Computed values

We ran r2SCAN on the (0001) facet of Ti3O in P312 and found that its surface energy σ is 1.95 J m⁻².

When the (11-218) surface of SrO in P-3m1 is calculated with r2SCAN (remark: on (1 1 −2 18), C next to Sr, H to O and Sr), the r2SCAN CH4* dissociation barrier is 0.54 eV, the dissociative adsorption barrier of gas-phase CH4 (r2SCAN) is 0.34 eV and the TS energy for CH4 bond scission calculated with the r2SCAN meta-GGA is 0.34 eV.

We ran band alignment (HSE06, as a correction to r²SCAN+rVV10) on the (110) facet of Mg3ZnTe4 in I-42m (against: water) and found that its HSE06 driving force for photocatalytic H₂ evolution at pH 7 is 0.81 eV, its E(O₂/H₂O) − EV (HSE06, pH 7) is 0.94 eV and its lower of the HER and OER driving forces at pH 7 for the most stable facet (HSE06) is 0.81 eV.

We ran r²SCAN+rVV10 on InPa3O8 in R-3m and found that its formation energy per atom is -3.42 eV atom⁻¹.

We ran DD-r²SCANH with spin-orbit coupling on Ca2AlSbO6 in P2_1/c and found that its theoretical band-gap energy is 6.65 eV.

When Cd4ZnBe3S8 in C2 is calculated with r²SCAN+rVV10, the net spin moment is 0.00 Bohr magnetons per atom.

When HgSc2HfS6 in C2/m is calculated with the study of doping limits (r²SCAN, against HSE06's band edges), the p-type dopability limit above the valence band edge is 0.92 eV, the EC − EF at the n-type doping limit is 0.88 eV and the lesser of the p-type doping limit above EV and the n-type doping limit below EC is 0.88 eV.

When Cs6Ag3BiTa2Te12 in C2/c is calculated with HSE06, the theoretical Eg^dir is 0.84 eV and the theoretical Eg (with SOC) is 0.78 eV.